Computed values

crystal & symmetry & theory & result \\
\hline
Cr6CN2 & P-31m & r2SCAN meta-GGA & Cr 3d PDOS at EF (states/eV/Cr atom) 0.49; C 2p PDOS at EF (states/eV/C atom) 0.087; N 2p PDOS at EF (states/eV/N atom) 0.061 \\
Ca5Ge3H & I4/mcm & r2SCAN meta-GGA & Ca 3d PDOS at EF (states/eV/Ca atom) 0.30; Ge 4s PDOS at EF (states/eV/Ge atom) 0.002; Ge 4p PDOS at EF (states/eV/Ge atom) 0.80; H 1s PDOS at EF (states/eV/H atom) 0.002 \\
CuPt2Ba3 & Pnma & r2SCAN meta-GGA & Ba 5d PDOS at EF (states/eV/Ba atom) 0.65; Pt 5d PDOS at EF (states/eV/Pt atom) 0.14; Cu 3d PDOS at EF (states/eV/Cu atom) 0.084 \\
BiZn2Y6 & Immm & r2SCAN meta-GGA & Y 4d PDOS at EF (states/eV/Y atom) 0.77; Zn 3d PDOS at EF (states/eV/Zn atom) 0.016; Bi 6s PDOS at EF (states/eV/Bi atom) 0.017; Bi 6p PDOS at EF (states/eV/Bi atom) 0.11 \\
BiAg2Pd & F-43m & r2SCAN meta-GGA & Pd 4d PDOS at EF (states/eV/Pd atom) 0.20; Ag 4d PDOS at EF (states/eV/Ag atom) 0.040; Bi 6s PDOS at EF (states/eV/Bi atom) 0.034; Bi 6p PDOS at EF (states/eV/Bi atom) 0.46 \\
ZnSr3 & Pnma & r2SCAN meta-GGA & Sr 4d PDOS at EF (states/eV/Sr atom) 0.76; Zn 3d PDOS at EF (states/eV/Zn atom) 0.004 \\
ZrCo4Si2 & P42/mnm & r2SCAN meta-GGA & Zr 4d PDOS at EF (states/eV/Zr atom) 0.73; Co 3d PDOS at EF (states/eV/Co atom) 0.87; Si 3p PDOS at EF (states/eV/Si atom) 0.22 \\
C4H5EuN2O7S & P21/c & r2SCAN+rVV10 & S 3p PDOS at EF (states/eV/S atom) 0.002 \\